First-principles data

According to r2SCAN, of the electrons alone, at long wavelengths, K3Sc2V3O12 (space group C2/c) has a refr. index of 1.887 and a birefringence of 0.054.

According to r²SCAN, Sn₂CuNi (space group P-3m1, #164) has a resistivity ρ at 300 K of 6.8 μΩ cm.

At the a constant relaxation time in r2SCAN with spin-orbit coupling level, Sc2CCl2 (space group R-3m) (temperature: 600, doping: 20) shows a Seebeck coefficient at 600 K and an electron concentration of 10²⁰ cm⁻³ in the constant relaxation time approximation of -294 μV K⁻¹ and a S (p-type, 10²⁰ cm⁻³, 600 K, constant τ) of 340 μV K⁻¹.

At the r2SCAN+rVV10 level, ThYSb₂Te₂ (space group P4mm, #99) shows an average volume per atom of 29.0 Å³/atom.